Ca2Pd2Sn (#71) by r²SCAN-L -> density of states within about 0.2 eV of the Fermi energy 0.486 states/eV per atom
Hf3TaO (#221), under uniaxial strain of +1.5% in the [110] direction by HISS+SOC -> density of states within about 0.2 eV of the Fermi energy 0.332 states/eV per atom, E_strained − E_unstrained 3.525 meV atom⁻¹, σ_uniaxial (tensile > 0) 4.104 GPa